Within r2SCAN on r2SCAN+rVV10 geometries, a Br atom (bonded to H, and to Al of the surface; donating an H bond to F) of intact adsorbed HBr on AlN(0001), with three F for every four top Al atoms (coverage 1.00 per nm²) (remark: the slab has an unscreened polarization field; at best metastable, as a reacted form is lower; a bond of the surface opens) is found to have a Bader charge of Br (ground state) of -0.34 e, a Bader charge of Br (with the core hole, counting its charge) of 0.25 e and an adsorbate's gain of Bader electrons with the core hole (which overstates the charge transfer) of 0.22.